[DFT (PBEsol)] V₄CN₃ (space group Pm3̄m), -3.6% [001] uniaxial strain, lateral dimensions fixed: density of states within about 0.2 eV of the Fermi level = 0.687 states/eV per atom, uniaxial stress, positive in tension = -32.43 GPa
[DFT (PBE)] HfVO₄ (space group I4̄m2): density of states within about 0.2 eV of the Fermi level = 0.563 states/eV per atom, spin polarisation near the Fermi level = 99.51 %, largest spin moment on one atom = 1.186 μB
[LAK] W4MoN5 (space group P-6m2), +1% biaxial strain in the (0001) plane: density of states within about 0.2 eV of the Fermi level = 0.549 states/eV per atom, energy relative to the unstrained cell = 3.922 meV/atom, mean in-plane stress, positive in tension = 6.519 GPa
[optB88-vdW] FeNiB (space group Fmmm), -2% biaxial strain in the (010) plane: density of states within about 0.2 eV of the Fermi level = 0.840 states/eV per atom, spin polarisation near the Fermi level = -10.07 %, largest spin moment on one atom = 1.632 μB
[rev-vdW-DF2] PdNb₂S₆, atomically thin sheet, in-plane εxx = εyy = +2%: density of states within about 0.2 eV of the Fermi level = 0.148 states/eV per atom, energy relative to the unstrained cell = 8.999 meV/atom, mean in-plane stress, positive in tension = 2.109 N/m
[LAK] TaSi₄C₄Sn (space group R3m): density of states within about 0.2 eV of the Fermi level = 0.324 states/eV per atom
[DFT (PBEsol)] InSn (space group Cmme), (100) plane strained biaxially by -1.5%: density of states within about 0.2 eV of the Fermi level = 0.478 states/eV per atom, mean Fermi velocity = 10.29 10⁵ m/s
[DFT (r2SCAN)] PdPb2 (space group I4/mcm), +3% uniaxial strain along [001]: density of states within about 0.2 eV of the Fermi level = 0.504 states/eV per atom
[PBE+D3(BJ)] Ag₃Hg₃Sn₂ (space group Pmm2): density of states within about 0.2 eV of the Fermi level = 0.405 states/eV per atom
[DFT (PBE)] BaAl₂ (space group Fd3̄m): density of states within about 0.2 eV of the Fermi level = 0.570 states/eV per atom, shear modulus (Hill average) = 31.40 GPa, Young's modulus (Hill average) = 75.55 GPa, elastic constant C11 = 82.34 GPa, elastic constant C12 = 22.40 GPa, elastic constant C44 = 32.40 GPa
[LAK] Au₂AgSn (space group P6̄m2): density of states within about 0.2 eV of the Fermi level = 0.462 states/eV per atom
[revTPSS] Hf₃ZrC₂N₂ (space group Pm): density of states within about 0.2 eV of the Fermi level = 0.243 states/eV per atom
[DFT (PBEsol)] ZrW₂TiSi₄ (space group Pmm2), (100) plane strained biaxially by +1%: density of states within about 0.2 eV of the Fermi level = 0.422 states/eV per atom
[DFT (PBE)] Co₂Pt₂SiGe (space group P6̄m2): density of states within about 0.2 eV of the Fermi level = 0.673 states/eV per atom, spin polarisation near the Fermi level = -34.62 %, largest spin moment on one atom = 1.187 μB
[PBEsol+SOC] Te (space group Pm-3m): density of states within about 0.2 eV of the Fermi level = 0.544 states/eV per atom, mean Fermi velocity = 15.07 10⁵ m/s
[DFT (PBEsol)] Na₆CSe (space group Pmmm), using the Na₆CS cell parameters: density of states within about 0.2 eV of the Fermi level = 0.284 states/eV per atom
[SCAN] Sn₂Pb₃Ge₅ (space group I4̄m2): density of states within about 0.2 eV of the Fermi level = 0.132 states/eV per atom
[DFT-LDA] B2 RhAl, under 10 GPa: density of states within about 0.2 eV of the Fermi level = 0.234 states/eV per atom, mean Fermi velocity = 6.213 10⁵ m/s
[WC] AuScSe₂ (space group I4₁/amd): density of states within about 0.2 eV of the Fermi level = 0.257 states/eV per atom
[DFT (PBE)] WMoTe4, sheet: density of states within about 0.2 eV of the Fermi level = 0.190 states/eV per atom
[DFT (r2SCAN)] Ti₆GaSb (space group P6̄m2), under 10 GPa: density of states within about 0.2 eV of the Fermi level = 0.878 states/eV per atom
[DFT (r2SCAN)] RuTi (space group Pm3̄m), using the RuZr cell parameters: density of states within about 0.2 eV of the Fermi level = 0.239 states/eV per atom, mean Fermi velocity = 5.209 10⁵ m/s
[LDA (VWN)] L12 NaPb₃: density of states within about 0.2 eV of the Fermi level = 0.508 states/eV per atom
[DFT (PBEsol)] TaNb3P4 (space group Pmm2), +2.4% biaxial strain in the (010) plane, other dimensions held (remark: doubtful: the k-mesh, or the interpolation on it, may be too coarse): density of states within about 0.2 eV of the Fermi level = 0.134 states/eV per atom
[RPBE] Sb₂TiFeO₆ (space group Pmm2) (remark: not the ground state): density of states within about 0.2 eV of the Fermi level = 0.168 states/eV per atom, spin polarisation near the Fermi level = -84.25 %, largest spin moment on one atom = 3.413 μB
[DFT-LDA] Cu₂NI (space group I4̄m2), under 2 GPa: density of states within about 0.2 eV of the Fermi level = 0.665 states/eV per atom, mean Fermi velocity = 3.572 10⁵ m/s
[LAK] In2PSb (space group R-3m): density of states within about 0.2 eV of the Fermi level = 0.396 states/eV per atom, mean Fermi velocity = 8.459 10⁵ m/s
[PBE+D3(BJ)] 1T-TiSe₂: density of states within about 0.2 eV of the Fermi level = 0.315 states/eV per atom, mean Fermi velocity = 4.187 10⁵ m/s
[WC] fluorite-type Al₂Cu (space group Fm3̄m): density of states within about 0.2 eV of the Fermi level = 0.283 states/eV per atom, mean Fermi velocity = 11.36 10⁵ m/s
[DFT (PBEsol)] InPbO₂ (space group P4/mmm): density of states within about 0.2 eV of the Fermi level = 0.310 states/eV per atom, mean Fermi velocity = 5.024 10⁵ m/s
[WC] InNaO (space group P4/mmm), +2.25% biaxial strain in (110), no Poisson relaxation: density of states within about 0.2 eV of the Fermi level = 0.222 states/eV per atom
[DFT (PBEsol)] Ru₃Al₂ (space group P6̄m2) (remark: doubtful: the average over energy may be far from the value at the Fermi level itself, and can even change the other way): density of states within about 0.2 eV of the Fermi level = 1.253 states/eV per atom